La12CoNi9Ir2Al12 (Pm, no. 6), (001) surface plane by r2SCAN (remark: on the second side of (001), C next to La, H to Al and La) → barrier to splitting adsorbed CH4 in r2SCAN 0.82 eV, barrier to splitting gaseous CH4 in r2SCAN 0.71 eV, energy of CH4's fragments side by side in r2SCAN -0.21 eV, transition-state energy for splitting CH4 in r2SCAN 0.71 eV
Zn2P2Se6 (R-3, no. 148), ion: Zn, by: vacancy, directions: 1 by r2SCAN (on a learned potential's structures, which DFT didn't relax again where its forces were small, with any size correction from that potential's own relaxations) → migration barrier for Zn by vacancies along the easiest path 0.26 eV